Simulation summary

- monoclinic HfO2 in P21/c, Al on the Hf site neighboring a Cu interstitial (Al(Hf)–Cu(i)), charge +1, spin 1/2, about C1 symmetry, nucleus: Hf with 7 O at 2.07 to 2.22 Å and 1 Cu at 2.69 Å, 2.69 Å from the atom with the most spin: PBEsol on HSE06 geometries (remark: hardly checked against measurements for such a metal; the isotropic part lacks core polarization) A_iso(¹⁷⁷Hf) -4.55 MHz, ¹⁷⁷Hf dipolar HFC A_dip (A∥ = A_iso + 2A_dip) -0.19 MHz